First-principles data

PBEsol gives a (10-10)-oriented film of MgY<sub>3</sub>N (about 8 Å thick ({211} on the underlying cubic axes)) a WF of 2.92 eV.
HSE06 gives a (110) slab of TaNbCrFe (P4mm) (6.5 Å film) a WF of 4.65 eV.